Simulation summary

## slab model of the monoclinic ZrO₂ (100) surface (P21/c, free-standing, 6 cation layers), 1 NH₃ adsorbed on each surface per 28 Å² cell
r2SCAN+rVV10 results
remark: not checked against measurements
ECoN in cation layer 1 from the surface (mean of both sides): 5.8
ECoN in cation layer 2 from the surface (mean of both sides): 6.7
ECoN in cation layer 3 from the surface (mean of both sides): 6.7

## substrate-free HfO₂ film with a thickness of 6 cation layers, cut parallel to the (100) plane of the polar Pca21 crystal, polar axis along c, 1 NH₃ adsorbed on each surface per 25 Å² cell
r2SCAN on r2SCAN+rVV10 geometries results
remark: not checked against measurements; sensitive to the arrangement of H
abs(E_vac(top face) − E_vac(bottom face)): 1.22 eV

## InGaZnO₄ in the amorphous phase, O atom (bonded to 1 In, 1 Ga and 1 Zn; 3.20 Å from the defect) at interstitial H (charge -1; as a hydroxyl; nearest metals Zn at 2.4 Å, Ga at 2.4 Å, Zn at 2.7 Å, In at 3.1 Å and In at 3.3 Å)
r2SCAN meta-GGA results
remark: such values missed their lab check; a learned potential made the glass; metals trap two of the electrons, and in HSE06 such forms are almost never as stable as charge +1; includes a lasting rearrangement of the glass
¹⁷O quadrupolar coupling constant C_Q: 4.45 MHz
quadrupolar asymmetry: 0.34

## TiN (Fm-3m), Co impurity, rich conditions defined by equilibrium with the elemental solids or by vacancy formation energies falling to zero, other intermetallic or compound phases disregarded
RPBE on r2SCAN geometries results
remark: not checked against measurements
equilibrium activation energy for diffusion by the interstitial mechanism, relative to its most stable site (Ti-rich limit): 3.89 eV
equilibrium activation energy for diffusion by the interstitial mechanism, relative to its most stable site (N-rich limit): 5.65 eV

## low quartz (SiO₂), Si vacancy paired with interstitial Li, charge -2, spin 1/2, about C1 symmetry, nucleus: O with 1 Si at 1.60 Å and 1 Li at 1.89 Å, with the most spin
HSE06 hybrid DFT results
remark: HSE06, which gave the structure, may spread the hole too far
¹⁷O A-tensor eigenvalue of smallest magnitude: 44.3 MHz
intermediate-magnitude principal value of the ¹⁷O hyperfine tensor: 46.5 MHz
largest-magnitude principal value of the ¹⁷O hyperfine tensor: -249 MHz
core-polarization contribution to the ¹⁷O isotropic hyperfine coupling constant: 82.3 MHz

## amorphous In-Ga-Zn oxide (In:Ga:Zn = 3:1:1), O atom (neighbours Zn at 2.01 Å (which has 4 O), In at 2.15 Å (5 O), Zn at 2.22 Å (4 O), In at 2.22 Å (4 O); 3.47 Å from the defect) at an O vacancy (charge +1; the missing O was bonded to 4 In; nearest metals In at 2.1 Å, In at 2.2 Å, In at 2.5 Å, In at 2.6 Å and In at 3.6 Å)
LAK on r2SCAN geometries results
remark: a learned potential made the glass; the structure isn't a minimum in HSE06; this form is never the stable one in HSE06
s-projected atomic spin population (PAW sphere): 0.009 electrons
p-orbital spin population in the atom's PAW sphere: 0.095 electrons

## the aqueous equilibrium [Ge(H2O)4]²⁺ ⇌ [Ge(OH)(H2O)3]⁺ + H⁺
r2SCAN-D4/SMD//B3LYP-D4 with no outer waters and a literature proton hydration energy results
remark: the same calculation in ωB97M-V/SMD missed its lab check; the method's mean absolute error on like measurements is 4.0 log units
dissociation constant (pKa, 25 °C): -8.7

## the reaction NH2* → NH* + H* on Mo(110) precovered with 7.1 NH per nm², 1.12 nm² cell
RPBE//rev-vdW-DF2 results
remark: the layer rearranges into a higher form than its reference, and a lower one may exist; the layer has a lower arrangement that the search missed; the barrier may be too high, as the path starts above the reactants' lowest state; the layer rearranges into a lower form than its reference; the search may have missed a lower arrangement of the layer
reverse barrier height, E_b,rev, from products at infinite separation on the surface: 1.10 eV

## diamond cubic Si (Fd-3m), As at a substitutional site paired with C at a substitutional site, M_tot = 0 μ_B at q = +1, M_tot = 1 μ_B at q = 0
r2SCAN meta-GGA results
remark: the pair isn't bound at some charges; this method missed its lab check
(+/0) CTL above the VBM: 0.30 eV
(+/0) CTL below the CBM: 0.47 eV

## the reaction O2* → 2 O* on Si-terminated tetragonal MoSi2(112) precovered with 7.3 O per nm², 1.24 nm² cell
harmonic transition-state theory on r2SCAN+rVV10//rev-vdW-DF2 results
remark: the same calculation in rev-vdW-DF2 missed its lab check on clean surfaces' barriers; the surface itself rearranges; the layer rearranges into a lower form than its reference; the layer has a lower arrangement that the search missed; counts from the reactant's rearranged layer; the top may be too high, as its layer is in a higher form than the reactant's; may include a further rebuilding of the surface
base-10 logarithm of the per-site reverse rate constant in s⁻¹ at 300 °C and unit coverages: -45.6

## atomic O adsorbed on Ru(0001), with a quarter layer of O in hcp hollows (2×2), coverage of 0.99 nm⁻²
r2SCAN+rVV10 results
remark: a bond of the surface opens
total Bader charge summed over the adsorbate atoms, net of nuclear charge: -0.90 e
adsorption-induced work function change: 0.19 eV
adsorbate magnetic moment, Hirshfeld spin analysis, magnitude: 0.00 μ_B

## Ir adatom on free-standing O-doped 1H-WSe₂ monolayer (one upper-face Se replaced by O)
rev-vdW-DF2 on r2SCAN+rVV10 geometries results
remark: the same calculation in r2SCAN+rVV10 missed its lab check
−ΔE_ads at the most stable site, relative to the free atom: 3.23 eV
lowest-energy-site energy with respect to an adatom on the pristine monolayer: -0.40 eV

## isolated neutral Te–W atom pair, lowest state found, classical two-body scattering using the repulsive portion of V(R), COM collision energy
scalar-relativistic PBE0 results
remark: not checked against measurements
elastic momentum-transfer cross section Q_m at 100 eV: 5.76 Å²
elastic momentum-transfer cross section Q_m at 300 eV: 3.70 Å²
elastic momentum-transfer cross section Q_m at 1000 eV: 2.11 Å²
elastic momentum-transfer cross section Q_m at 3000 eV: 1.19 Å²

## Mo₂N (I4₁/amd), Cl randomly substituted for N, c = 6.2/100 per lattice site, or 19% relative to N sites only
LDA on PBEsol geometries results
remark: the perfect host distorts too; even the perfect host changes shape in PBEsol, so it may not keep this structure; a cell changed shape, which a film might not allow; not fully relaxed
Fermi-level DOS per atom: 0.63 states/(eV atom)

## thermal ALD of CuAl2 on Al-terminated θ-CuAl2(001) from [Cu(Me-amd)]2, then Al(CH3)3, then H2, doses: 10 Pa for 2 s then 100 Pa for 10 s then 100 Pa for 10 s, with 5 s purges, Me-amd: N,N'-dimethylacetamidinate
a mean-field microkinetic model on RPBE//rev-vdW-DF2 (worse than guessing on published processes) results
remark: this model missed its lab check; growth from the precursor alone may be false; the precursor already loosens a ligand as it lands; the model has no sink for the precursor's carbon, so any that stays limits growth; saturation is unsure, as dense layers rebuild the surface; no growth of CuAl2, with solid C favoured; that may be false, as this functional puts deposition too far uphill; not yet steady
net Al loading per cycle at T = 100 °C: 0.00 atoms/nm²
net Cu loading per cycle at T = 100 °C: 0.00 atoms/nm²

## post-reaction complex for the gas-phase silyl transfer WOF₄ + Si₂H₆ → WO(SiH₃)F₃ + SiH₃F, singlet spin state
PBE0-D3(BJ)//ωB97X-D3(BJ) results
remark: not checked against measurements
enthalpy change from the free reactants at 298 K: -12.5 kJ mol⁻¹

## gaseous In(OiPr)⁺, doublet, cation of: isopropoxoindium
ωB97X-D3(BJ) results
ZPE: 2.597 eV

## LuPtGa (Pnma), r2SCAN structure, axes b < a < c
HSE06 + Boltzmann transport with a constant mean free path results
remark: the same calculation in r2SCAN missed its lab check; a component's sign depends on the scattering that is assumed; so anisotropic that a polycrystal's value can lie far from the mean
normal Hall coefficient at 295 K (low field along a, negative for n-type conduction): 3.07 ×10⁻¹⁰ m³/C
ordinary low-field Hall coefficient R_H for B ∥ b at 295 K (negative for electrons): 0.097 ×10⁻¹⁰ m³/C
low-field ordinary Hall coeff. (295 K, B ∥ c, n-type negative): -0.688 ×10⁻¹⁰ m³/C
low-field ordinary Hall constant at 295 K, averaged over field directions (positive if hole-like): 0.828 ×10⁻¹⁰ m³/C

## adsorbate-free NiSi(010) (space group Pnma, shortest lattice parameter b), etch step NF3(g) → F (on 1 Si) + NF2 (on 1 Si) (NF3 breaking its N-F bond), 1.13 nm² slab cell
transition-state theory on rev-vdW-DF2//r2SCAN+rVV10 results
remark: not checked against measurements; the surface is metastable, as it has a lower form
base-10 logarithm of the forward rate per unoccupied site in s⁻¹, from the gas at 1 Torr, 250 °C: 4.4
base-10 logarithm of the forward rate per unoccupied site in s⁻¹, from the gas at 1 Torr, 600 °C: 3.7

## gas-phase dissociative ionization e⁻ + GaCl2(NMe2) → GaCl(NMe2) + Cl⁺ + 2 e⁻
B2GP-PLYP-D3(BJ)//ωB97X-D3(BJ) results
remark: not checked against measurements
thermochemical threshold E_th(0 K): 17.22 eV

## hydroxylated rutile SnO2(110), with 4.7 terminal OH and 4.7 bridging OH per nm², full inhibitor layer of butanethiol (bound by BuSH + OH* → C4H9S* + H2O), 1.29 nm² cell, 3.1 molecules per nm²
optB88-vdW//r2SCAN+rVV10 results
remark: r2SCAN+rVV10 missed its lab check on layers' densities and losses; this layer may not form
layer-averaged reaction energy per molecule: -0.35 eV
ΔE_r of re-attaching the weakest-held molecule: -0.29 eV

## amorphous Al₂O₃ surface bearing 7.2 OH groups per nm², reaction OH* + OctPO3H2 → C8H18O3P* + H2O (OctPO3H2 = octylphosphonic acid), 2.22 nm² slab cell, gas phase at 10 Pa
transition-state theory on optB88-vdW//r2SCAN+rVV10 results
remark: not checked against measurements; one patch of a glass that a learned potential made; other bonds change too; the path is probably at a poor site; the slab has a lower form; with estimated vibrations
−k_B d ln k_des/d(1/T) of the gaseous product at 250 °C: 0.51 eV
log10[k_des(product) (s⁻¹)] at 250 °C: 12.9

## clean (110) surface of tungsten, bis(cyclopentadienyl)dimethylhafnium adsorbed on a full inhibitor layer of pyridine (bound by pyridine → C5H4N* + ½ H2; 4.7 per nm²), in-plane cell area 1.48 nm²
r2SCAN+rVV10 results
closest C···H contact, C of the molecule to H of an inhibitor: 2.48 Å
height of the precursor Hf atom above the topmost heavy atom of the undisturbed layer: 3.6 Å
Bader net charge of the adsorbate: 0.00 e

## the aqueous cleavage of the Si-N bond of Si(NH2)2(OH)-NHSiH3 (a cluster model of silicon nitride) by water (helped by acetic acid), 3 further explicit waters, etchant at 1 mol/L, associative path
ωB97M-V/SMD//B3LYP-D4 results
remark: this method missed its lab check
electronic energy of the pre-reaction complex with respect to the separated reactants: -60.6 kJ mol⁻¹
electronic energy ΔE of the first TS (formation of the silicon-oxygen bond) with the isolated reactants as zero: -51.9 kJ mol⁻¹
relative electronic energy of the first intermediate (adduct, separated reactants = 0): -61.7 kJ mol⁻¹
E_el(TS2, H transfer) − E_el(separated reactants): -61.6 kJ mol⁻¹
ΔE_elec of INT2 (adduct) vs. separated reactants: -81.4 kJ mol⁻¹
electronic energy of TS3 (2 H transfers) relative to the separated reactants: -68.0 kJ mol⁻¹

## amorphous In-Ga-Zn oxide (In:Ga:Zn = 3:1:2), O atom (bonded to 3 In; 3.34 Å from the defect) at an O vacancy (charge 0; the missing O was bonded to 2 In and 1 Ga; nearest metals In at 1.7 Å, In at 1.9 Å, Ga at 2.3 Å, In at 3.3 Å and In at 3.7 Å)
LAK on r2SCAN geometries results
remark: such values missed their lab check; a learned potential made the glass; it may ionize in a larger cell
¹⁷O quadrupolar coupling constant C_Q: 3.69 MHz

## atomic O on Si-terminated PtSi(011) (axes b < a < c)
rev-vdW-DF2 results
remark: the surface itself rearranges
q_Bader(ads): -1.58 e
work-function difference between the surface with and without the adsorbate, one adsorbate per 1.58 nm²: 0.07 eV
ω_max of the adsorbate (harmonic): 633 cm⁻¹

## Ge (Fd-3m), 1/6[11-2](111) slip, cut through the narrowly spaced double layer, i.e. the glide set
r2SCAN meta-GGA results
slip vector magnitude: 2.318 Å

## Ga₂O₃ in the amorphous phase, O atom (bonded to 3 Ga at 1.82 to 2.05 Å), defect-free, melt-quenched sample 4
r2SCAN meta-GGA results
remark: such values missed their lab check; a learned potential made the glass
¹⁷O quadrupolar coupling constant C_Q: 6.36 MHz
quadrupolar asymmetry: 0.41

## rock-salt MgO, interstitial N, chemical potentials referenced to the elemental phases
r2SCAN with HSE06 band edges results
remark: a lower state may be missing; not checked against measurements
defect formation energy at mid-gap: 6.45 eV
thermodynamically stable charge state at E_F = E_VBM + E_g/2: 0.00 e

## zinc-blende SiGe, interstitial Co, ordered alloy, at the energy minimum of the migration path
r2SCAN meta-GGA results
remark: a rival form or path lies close; not checked against measurements
diagonal component of the isotropic elastic dipole tensor, P_11 = P_22 = P_33 (charge state +1, E_F at VBM, positive for lattice expansion): 2.5 eV

## the gas-phase insertion GeCl4 + SiF2 → GeCl3SiClF2
PBE0-D3(BJ)//ωB97X-D3(BJ) results
enthalpy of reaction at 298 K: -188.8 kJ mol⁻¹

## atomic N adlayer on Co/Si-terminated CoSi₂(110), slab cell with a surface area of 1.21 nm²
r2SCAN+rVV10//rev-vdW-DF2 results
remark: not checked against measurements; the surface itself rearranges; at best metastable in rev-vdW-DF2; may be too high, as it was run without spin; may be far too high, as forms that rebuild the surface were set aside
adsorbate formation energy averaged over the layer, 10.7 nm⁻², with the chemical potential set by N₂(g): -0.68 eV